First-principles data

## amorphous In-Ga oxide (In:Ga = 1:1), Ga atom (bonded to 4 O; 2.65 Å from the defect) at interstitial H (charge -1; as H on metal; nearest metals Ga at 1.7 Å, In at 1.8 Å, Ga at 2.7 Å, In at 3.1 Å and Ga at 3.3 Å)
HSE06 on r2SCAN geometries results
remark: such values missed their lab check; a learned potential made the glass; usually not the lowest form at this charge; includes a lasting rearrangement of the glass
⁷¹Ga quadrupolar coupling constant C_Q: -20.0 MHz

## gallium zinc oxide (amorphous, 1 Ga per 1 Zn), Ga atom (bonded to 4 O; 3.72 Å from the defect) at interstitial H (charge +1; as a hydroxyl; nearest metals Ga at 2.4 Å, Zn at 2.6 Å, Zn at 2.6 Å, Ga at 2.6 Å and Zn at 2.7 Å)
HSE06 on r2SCAN geometries results
remark: such values missed their lab check; a learned potential made the glass
⁷¹Ga quadrupolar coupling constant C_Q: -17.5 MHz

## amorphous In-Ga oxide (In:Ga = 2:1), Ga atom (with a share of the trapped electrons; neighbours O at 1.89, 1.91, 2.08 and 2.08 Å; nearest metal In at 2.66 Å; 1.85 Å from the defect) at an O vacancy (charge 0; the missing O was bonded to 1 In and 2 Ga; nearest metals In at 1.8 Å, Ga at 1.8 Å, Ga at 2.7 Å, Ga at 3.0 Å and In at 3.6 Å)
r2SCAN results
remark: such values missed their lab check; a learned potential made the glass; the structure isn't a minimum in HSE06; it may ionize in a larger cell
⁷¹Ga quadrupolar coupling constant C_Q: 29.7 MHz
electric field gradient asymmetry parameter: 0.42

## amorphous indium gallium zinc oxide with an atomic ratio of In:Ga:Zn = 1:3:2, Ga atom (bonded to 4 O at 1.80 to 1.93 Å), defect-free, quenched sample 6
HSE06 on r2SCAN geometries results
remark: such values missed their lab check; a learned potential made the glass
⁷¹Ga quadrupolar coupling constant C_Q: -21.0 MHz

## amorphous Ga-Zn oxide (Ga:Zn = 2:1), Ga atom (bonded to 4 O; 2.13 Å from the defect) at an O vacancy (charge +2; the missing O was bonded to 2 Ga and 1 Zn; nearest metals Zn at 1.8 Å, Ga at 2.1 Å, Ga at 2.6 Å, Zn at 3.0 Å and Ga at 3.3 Å)
HSE06 on r2SCAN geometries results
remark: such values missed their lab check; a learned potential made the glass
⁷¹Ga quadrupolar coupling constant C_Q: 18.0 MHz

## amorphous In-Ga-Zn oxide (In:Ga:Zn = 1:4:1), Ga atom (bonded to 5 O at 1.86 to 2.03 Å), defect-free, quenched sample 4
r2SCAN results
remark: such values missed their lab check; a learned potential made the glass
⁷¹Ga quadrupolar coupling constant C_Q: -11.2 MHz
electric field gradient asymmetry parameter: 0.82

## amorphous indium gallium zinc oxide with an atomic ratio of In:Ga:Zn = 10:1:1, Ga atom (bonded to 4 O at 1.82 to 1.87 Å), defect-free, quenched sample 7
r2SCAN results
remark: such values missed their lab check; a learned potential made the glass
⁷¹Ga quadrupolar coupling constant C_Q: -10.8 MHz
electric field gradient asymmetry parameter: 0.60

## amorphous indium gallium zinc oxide with an atomic ratio of In:Ga:Zn = 1:1:4, Ga atom (neighbours O at 1.83, 1.85 and 1.87 Å; H at 1.61 Å; nearest metal Zn at 3.02 Å; 1.61 Å from the defect) at an O vacancy holding one H (charge +1; as H on metal; the missing O was bonded to 2 Ga and 2 Zn; nearest metals Ga at 1.8 Å, Ga at 1.9 Å, Zn at 2.5 Å, Zn at 2.7 Å and Zn at 3.3 Å)
HSE06 on r2SCAN geometries results
remark: such values missed their lab check; a learned potential made the glass; includes a lasting rearrangement of the glass
⁷¹Ga quadrupolar coupling constant C_Q: 9.8 MHz
electric field gradient asymmetry parameter: 0.72

## amorphous Ga-Zn oxide (Ga:Zn = 5:1), Ga atom (bonded to 5 O; 2.55 Å from the defect) at interstitial H (charge -1; as a hydroxyl; nearest metals Ga at 2.4 Å, Ga at 2.5 Å, Ga at 2.5 Å, Ga at 2.7 Å and Ga at 2.9 Å)
r2SCAN results
remark: such values missed their lab check; a learned potential made the glass; metals trap two of the electrons; includes a lasting rearrangement of the glass
⁷¹Ga quadrupolar coupling constant C_Q: 20.6 MHz
electric field gradient asymmetry parameter: 0.72

## amorphous indium gallium zinc oxide with an atomic ratio of In:Ga:Zn = 1:2:1, Ga atom (bonded to 4 O at 1.83 to 1.88 Å), defect-free, quenched sample 5
r2SCAN results
remark: such values missed their lab check; a learned potential made the glass
⁷¹Ga quadrupolar coupling constant C_Q: 17.4 MHz
electric field gradient asymmetry parameter: 0.66

## amorphous indium gallium zinc oxide with an atomic ratio of In:Ga:Zn = 2:3:1, Ga atom (bonded to 5 O; to 4 O without the defect; 3.71 Å from the defect) at an O vacancy (charge +2; the missing O was bonded to 2 In, 1 Ga and 1 Zn; nearest metals In at 2.3 Å, Zn at 2.3 Å, In at 2.9 Å, Ga at 2.9 Å and Ga at 3.4 Å)
r2SCAN results
remark: such values missed their lab check; a learned potential made the glass
⁷¹Ga quadrupolar coupling constant C_Q: 8.4 MHz
electric field gradient asymmetry parameter: 0.87

## melt-quenched amorphous InGaZnO4 (quench rate 270 K/ps), Ga atom (bonded to 5 O; to 4 O without the defect; 3.98 Å from the defect) at an O vacancy with one H 3.5 Å away (charge -1; as H on metal; the missing O was bonded to 1 In and 3 Zn; the metals nearest to the vacant site are In at 1.6 Å, In at 1.8 Å, Zn at 2.0 Å, Zn at 3.6 Å and In at 3.9 Å)
LAK on r2SCAN geometries results
remark: such values missed their lab check; a learned potential made the glass; metals trap two of the electrons, and in HSE06 such forms are almost never as stable as charge +1; includes a lasting rearrangement of the glass; the sign means little, as η is near 1
⁷¹Ga quadrupolar coupling constant C_Q: 19.9 MHz

## amorphous indium gallium zinc oxide with an atomic ratio of In:Ga:Zn = 4:2:3, Ga atom (bonded to 4 O; 3.69 Å from the defect) at an O vacancy with one H 2.2 Å away (charge -1; as H on metal; the missing O was bonded to 2 In and 2 Ga; the metals nearest to the vacant site are In at 1.5 Å, Zn at 1.7 Å, In at 2.3 Å, Ga at 2.8 Å and Ga at 3.7 Å)
LAK on r2SCAN geometries results
remark: such values missed their lab check; a learned potential made the glass; metals trap two of the electrons, and in HSE06 such forms are almost never as stable as charge +1; the sign means little, as η is near 1
⁷¹Ga quadrupolar coupling constant C_Q: -17.8 MHz

## amorphous In-Ga-Zn oxide (In:Ga:Zn = 2:1:2), Ga atom (bonded to 4 O; 3.61 Å from the defect) at interstitial H (charge -1; as a hydroxyl; nearest metals In at 2.6 Å, In at 2.6 Å, Zn at 2.8 Å, In at 2.9 Å and Zn at 3.1 Å)
HSE06 on r2SCAN geometries results
remark: such values missed their lab check; a learned potential made the glass; it may ionize in a larger cell; metals trap two of the electrons, and in HSE06 such forms are almost never as stable as charge +1
⁷¹Ga quadrupolar coupling constant C_Q: 30.4 MHz

## indium gallium oxide (amorphous, 1 In per 5 Ga), Ga atom (bonded to 4 O at 1.80 to 1.90 Å), defect-free, quenched sample 6
r2SCAN results
remark: such values missed their lab check; a learned potential made the glass; the sign means little, as η is near 1
⁷¹Ga quadrupolar coupling constant C_Q: -19.1 MHz
electric field gradient asymmetry parameter: 0.92

## a-Ga2O3, Ga atom (bonded to 5 O; to 4 O without the defect; 3.43 Å from the defect) at an O vacancy (charge +2; the missing O was bonded to 3 Ga; nearest metals Ga at 1.9 Å, Ga at 1.9 Å, Ga at 2.0 Å, Ga at 3.1 Å and Ga at 3.2 Å)
HSE06 on r2SCAN geometries results
remark: such values missed their lab check; a learned potential made the glass
⁷¹Ga quadrupolar coupling constant C_Q: 15.1 MHz

## amorphous indium gallium zinc oxide with an atomic ratio of In:Ga:Zn = 5:1:3, Ga atom (bonded to 5 O; 3.73 Å from the defect) at interstitial H (charge +1; as a hydroxyl; nearest metals In at 2.6 Å, In at 2.6 Å, In at 2.7 Å, In at 2.7 Å and In at 2.8 Å)
HSE06 on r2SCAN geometries results
remark: such values missed their lab check; a learned potential made the glass; the sign means little, as η is near 1
⁷¹Ga quadrupolar coupling constant C_Q: 10.3 MHz

## amorphous In-Ga oxide (In:Ga = 1:2), Ga atom (bonded to 4 O; 3.53 Å from the defect) at an O vacancy with one H 3.4 Å away (charge +1; as H on metal; the missing O was bonded to 1 In and 3 Ga; the metals nearest to the vacant site are Ga at 1.8 Å, Ga at 2.0 Å, Ga at 2.2 Å, In at 2.7 Å and Ga at 3.3 Å)
LAK on r2SCAN geometries results
remark: such values missed their lab check; a learned potential made the glass
⁷¹Ga quadrupolar coupling constant C_Q: 26.6 MHz

## amorphous indium gallium zinc oxide with an atomic ratio of In:Ga:Zn = 3:1:1, Ga atom (bonded to 5 O at 1.89 to 2.03 Å), defect-free, quenched sample 6
r2SCAN results
remark: such values missed their lab check; a learned potential made the glass
⁷¹Ga quadrupolar coupling constant C_Q: 17.8 MHz
electric field gradient asymmetry parameter: 0.31

## amorphous indium gallium zinc oxide with an atomic ratio of In:Ga:Zn = 1:1:2, Ga atom (bonded to 4 O; 3.73 Å from the defect) (the lower in coupling of 2 such) at an O vacancy with one H 4.8 Å away (charge -1; as H on metal; the missing O was bonded to 1 In and 2 Zn; the metals nearest to the vacant site are In at 1.4 Å, Zn at 2.0 Å, Zn at 2.5 Å, Zn at 3.1 Å and Zn at 3.3 Å)
HSE06 on r2SCAN geometries results
remark: such values missed their lab check; a learned potential made the glass; metals trap two of the electrons, and in HSE06 such forms are almost never as stable as charge +1
⁷¹Ga quadrupolar coupling constant C_Q: -19.6 MHz

## amorphous indium gallium zinc oxide with an atomic ratio of In:Ga:Zn = 2:1:3, Ga atom (neighbours O at 1.83, 1.93 and 1.93 Å; H at 1.59 Å; nearest metal Zn at 2.80 Å; 1.59 Å from the defect) at an O vacancy holding one H (charge -1; as H on metal; the missing O was bonded to 2 In and 1 Ga; nearest metals Ga at 2.0 Å, In at 2.4 Å, In at 2.4 Å, Zn at 3.1 Å and Ga at 3.1 Å)
HSE06 on r2SCAN geometries results
remark: such values missed their lab check; a learned potential made the glass; it may ionize in a larger cell; metals trap two of the electrons, and in HSE06 such forms are almost never as stable as charge +1; includes a lasting rearrangement of the glass
⁷¹Ga quadrupolar coupling constant C_Q: 26.3 MHz
electric field gradient asymmetry parameter: 0.54

## amorphous Ga-Zn oxide (Ga:Zn = 1:2), Ga atom (bonded to 4 O; 3.84 Å from the defect) at an O vacancy (charge +2; the missing O was bonded to 1 Ga and 3 Zn; nearest metals Zn at 2.3 Å, Zn at 2.8 Å, Zn at 3.3 Å, Zn at 3.3 Å and Zn at 3.6 Å)
LAK on r2SCAN geometries results
remark: such values missed their lab check; a learned potential made the glass; includes a lasting rearrangement of the glass
⁷¹Ga quadrupolar coupling constant C_Q: 12.6 MHz

## indium gallium oxide (amorphous, 3 In per 1 Ga), Ga atom (bonded to 5 O at 1.95 to 2.04 Å), defect-free, quenched sample 5
r2SCAN results
remark: such values missed their lab check; a learned potential made the glass
⁷¹Ga quadrupolar coupling constant C_Q: 15.5 MHz
electric field gradient asymmetry parameter: 0.26

## amorphous In-Ga-Zn oxide (In:Ga:Zn = 4:1:1), Ga atom (bonded to 5 O; 3.99 Å from the defect) at an O vacancy holding one H (charge +1; as H on metal; the missing O was bonded to 3 In; nearest metals In at 2.1 Å, In at 2.2 Å, In at 2.9 Å, In at 3.7 Å and In at 3.7 Å)
LAK on r2SCAN geometries results
remark: such values missed their lab check; a learned potential made the glass
⁷¹Ga quadrupolar coupling constant C_Q: 18.2 MHz